[r²SCAN] reduced-density amorphous InGaZnO4 (ρ = 5.24 g cm⁻³), In atom (bonded to 5 O; 3.21 Å from the defect) at an O vacancy holding one H (charge +1; as H on metal; the missing O was bonded to 2 In and 1 Ga; nearest metals In at 2.0 Å, Ga at 2.0 Å, In at 2.1 Å, Ga at 3.0 Å and In at 3.5 Å) (remark: not checked against measurements; a learned potential made the glass; without the cell's charged background, about 0.2 eV higher per unit of positive charge; with the core hole its sign may differ): initial-state In 1s binding-energy shift (relative to its element's mean in the defect-free film) = 0.38 eV, initial-state In 1s binding-energy shift (relative to the same atom without the defect) = 0.04 eV
[RPBE on r²SCAN+rVV10 geometries] w-AlN(0001) capacitor (W(111) electrodes, shorted, V = 0), 8 cation planes thick, bcc W strained to fit the film, abrupt single-domain model (remark: not checked against measurements): out-of-plane electric field in the film (negative if it opposes the polarization) = -1.1 MV/cm
[BEEF-vdW on rescaled rev-vdW-DF2 geometries] one substitutional iodine atom on the titanium sublattice 4.6 Å beneath the Si/Ti-terminated (131) facet of TiSi2 in the C54 structure, axes a < b < c (remark: the same calculation in rev-vdW-DF2 missed its lab check on pure metals; metastable, as a structure with a displaced host atom lies lower): substitution energy (I taken from gaseous HI minus ½ H2, Ti returned to solid Ti) = 6.63 eV
[LAK on r²SCAN geometries] amorphous Ga2O3, O atom (neighbours Ga at 1.87 Å (which has 5 O), Ga at 1.88 Å (4 O), Ga at 1.94 Å (5 O); 2.79 Å from the defect) at an O vacancy holding one H (charge +1; as H on metal; the missing O was bonded to 3 Ga; nearest metals Ga at 1.8 Å, Ga at 2.0 Å, Ga at 2.3 Å, Ga at 3.1 Å and Ga at 3.2 Å) (remark: such values missed their lab check; a learned potential made the glass): quadrupole coupling C_Q of ¹⁷O = 5.50 MHz, field-gradient asymmetry η = 0.46
[LDA on r²SCAN geometries] MoSi2 (I4/mmm, #139), slip on (011) with slip vector [100], between atomic planes 0.95 Å apart, under 3% compressive strain along the plane's normal, counting the work against that constant stress (remark: not checked against measurements): unstable stacking fault energy (relaxed only along the normal) = 2547 mJ/m²
[transition-state theory on HSE06-D3(BJ)//r²SCAN+rVV10] α-cristobalite SiO2(101) with 4.9 single silanols per nm², reaction O-SiMe2(NMe2)* + MeOH → O-SiMe2(OMe)* + HNMe2 (co-reactant's ligand exchange; following O-H* + SiMe2(NMe2)2 → O-SiMe2(NMe2)* + HNMe2; the grafted Si is bonded to one O of the surface), 1.63 nm² cell (remark: r2SCAN+rVV10 missed its lab check on barriers; a higher saddle may lie on the way): log10 of the rate constant of crossing the barrier in s⁻¹ (from the adsorbed state, 100 °C) = -4.9, log10 of the rate constant of crossing the barrier in s⁻¹ (from the adsorbed state, 200 °C) = -1.2, log10 of the rate constant of crossing the barrier in s⁻¹ (from the adsorbed state, 300 °C) = 1.2, log10 of the rate constant of crossing the barrier in s⁻¹ (from the adsorbed state, 400 °C) = 2.9
[GGA-PBEsol] monoclinic (P21/c) ZrO2 with Gd on 6.25% of the cation sites and compensating vacancies on 1.56% of the O sites, clamped to the polar phase's (001) plane at +3% biaxial strain, in its own lowest orientation, one quasi-random Zr30Gd2O63 cell (remark: not checked against measurements): mean static permittivity (at fixed strain) = 20.7, static permittivity normal to the film (at fixed strain, with its long axis in the film's plane and its twofold axis in the film's plane) = 22.6, mean optical permittivity = 5.19, lowest principal static permittivity (at fixed strain) = 18.0, middle principal static permittivity (at fixed strain) = 21.6, highest principal static permittivity (at fixed strain) = 22.7
[LAK on r²SCAN geometries] amorphous In-Ga-Zn-O (In:Ga:Zn = 2:1:1), In atom (bonded to 6 O; 3.57 Å from the defect) at interstitial H (charge -1; as H on metal; nearest metals Zn at 1.7 Å, Zn at 1.7 Å, In at 2.5 Å, Ga at 3.0 Å and Zn at 3.2 Å) (remark: such values missed their lab check, which had only other elements; a learned potential made the glass; usually not the lowest form at this charge): quadrupole coupling C_Q of ¹¹⁵In = 126 MHz